Simulation summary

Calculations on a Rh_Zn center in ZnO (S = 3/2 center, net charge 0, symmetry ~C3v) with r2SCAN on HSE06 geometries yield a N↑ − N↓ summed over all O atoms of 0.67 electrons, a N↑ − N↓ summed over all Rh atoms of 2.26 electrons and a N↑ − N↓ summed over all Zn atoms of 0.07 electrons.
Calculations on a Pb_Zr center in baddeleyite (ZrO2) (q = -1, S = 1/2, approximately C1 symmetry) with PBEsol on HSE06 geometries (remark: this charge is never the stable one) yield a N↑ − N↓ summed over all O atoms of 0.64 electrons, a N↑ − N↓ summed over all Pb atoms of 0.28 electrons and a N↑ − N↓ summed over all Zr atoms of 0.07 electrons.